free-standing (111) slab of polar orthorhombic (Pca21) HfO$_2$ with 5 cation layers, polarization along c, HF adsorbed on both sides, 4 per side per 45 Å² surface cell | one-shot HSE06 on r²SCAN+rVV10 orbitals and geometries (remark: not checked against measurements; some molecules are loosely bound and turn easily; sensitive to the arrangement of H; the k-mesh can miss a band edge) | ionization potential E$_{vac}$ − E$_{VBM}$ at the positively polarized surface 6.55 eV | IP (P⁻ surface) 9.17 eV | electron affinity of the positive polar surface 1.46 eV | electron affinity (negative polarization face) 4.09 eV | calculated E$_{gap}$ (counting any surface states) 5.09 eV
a free-standing (011) film of 8 cation layers cut from polar orthorhombic (Pca21) ZrO2, polar axis c, with 2 × (O replaced by 2 F) on each face per 38 Å² cell | one-shot HSE06 on r²SCAN+rVV10 orbitals and geometries (remark: this method missed its lab check; it may have no barrier to the lower form; only metastable; the k-mesh can miss a band edge) | bulk-referenced ionization potential of the positively polarized surface 9.55 eV | ionisation energy I from bulk E$_v$ at the surface with negative bound charge 11.01 eV
a free-standing (101) film of 5 cation layers cut from tetragonal (P42/nmc) Hf0.5Zr0.5O2, indexed on a 3.6 × 3.6 × 5.2 Å cell, Hf and Zr in alternate planes, 1×2 cell, bare | one-shot HSE06 on r²SCAN+rVV10 orbitals and geometries (remark: not checked against measurements; the k-mesh can miss a band edge) | ionisation energy on the higher-vacuum-level side 8.03 eV | E$_{vac}$ − E$_{VBM}$ at the surface with the lower E$_{vac}$ 8.00 eV | electron affinity χ on the side with the higher vacuum level 2.21 eV | electron affinity (EA) on the lower-vacuum-level side 2.18 eV | calculated E$_{gap}$ (counting any surface states) 5.82 eV
unsupported (001) thin film of I41/amd anatase TiO$_2$ with a thickness of 6 metal-atom layers, ε$_∥$ = -2% (biaxial), no surface passivation | one-shot HSE06 on r²SCAN+rVV10 orbitals and geometries (remark: not checked against measurements; the k-mesh can miss a band edge) | average ionization potential of the two surfaces 7.71 eV
freestanding (001)-oriented rutile SnO$_2$ (P42/mnm) film 3 cation layers thick, zero adsorbate coverage | HSE06 on r²SCAN+rVV10 geometries (remark: not checked against measurements; the k-mesh can miss a band edge) | average ionization potential of the two surfaces 7.25 eV | mean electron affinity of the two faces 5.20 eV | calculated E$_{gap}$ (counting any surface states) 2.05 eV
a free-standing (001) film of 6 cation layers cut from θ (C2/m) Al2O3, indexed on a 11.8 × 2.9 × 5.6 Å cell, 2×1 cell, with 3 HF taken up on each face per 34 Å² cell | r²SCAN+rVV10 (remark: not checked against measurements; some molecules are loosely bound and turn easily; sensitive to the arrangement of H; the k-mesh can miss a band edge) | average ionization potential of the two surfaces 8.55 eV | mean electron affinity of the two faces 2.76 eV | calculated E$_{gap}$ (counting any surface states) 5.79 eV